crystal  space group  method  result
HfRh₂Zr₃  P4mm  r²SCAN  mean Bader atomic volume of hafnium 17.2 Å3; mean Bader atomic volume of zirconium 16.6 Å3; mean Bader atomic volume of rhodium 22.8 Å3
As₂Pb₂Po₅  P3̄m1  r2SCAN+rVV10  mean Bader atomic volume of lead 28.9 Å3; mean Bader atomic volume of arsenic 23.9 Å3; mean Bader atomic volume of polonium 37.3 Å3